Computed values

- BaB12H12 in P31c, (11-20) face, terminated by a half-occupied layer of H over a half-occupied layer of H, a half-occupied layer of H, B, BH, B, a half-occupied layer of H and B and, on the other side, terminated by a half-occupied layer of H over a half-occupied layer of H, a half-occupied layer of H, B, H, B, B, a half-occupied layer of H and B: r²SCAN averaged surface energy E_surf 0.17 J/m^2, occupied surface-state energy referenced to the valence band top 0.34 eV, unoccupied surface-state position below the conduction band edge 0.30 eV, mean tensile surface stress τ (in-plane average) 0.0 N/m